formula, space group, theory, remark, net magnetization [μB per atom]
SrCu4Sn2, I4/mcm, r2SCAN, -, 0.0
orthorhombic RuTe₂, -, r2SCANh, -, 0.0
Zn₃Al₂₄O₄₀, "Cm, #8", r2SCAN, the magnetic order is undecided, 0.0
V, "Pm3̄n, #223", r2SCAN+rVV10, the magnetic order is undecided, 0.0
Cu2Mg(PO4)2, P1, r2SCAN+U, -, 0.0
Sc₂CO, "R3̄m, #166", r2SCAN, -, 0.0
Sr₂TeCl₂, "P3̄m1, #164", r2SCAN+rVV10, -, 0.0
Pb2O(SO4), C2/m, r2SCAN, -, 0.0
ordered Mg₀.₅Zn₀.₅S, "Pna2₁, #33", r2SCAN, -, 0.0
double perovskite Ba₂InNbO₆, -, HSE06, -, 0.0
NaLa₄S₅, "I4/m, #87", r2SCAN+U, -, 0.0
SrAl₃Si, "I4mm, #107", r2SCAN, -, 0.0
CuBe2GaTe4, I-4, r2SCAN+rVV10, -, 0.0
Ca₃AgSn₃, "Imm2, #44", r2SCAN, -, 0.0
Na₅YO₄, "Pbca, #61", HSE06, -, 0.0
Sc2SnC, P63/mmc, r2SCAN, -, 0.0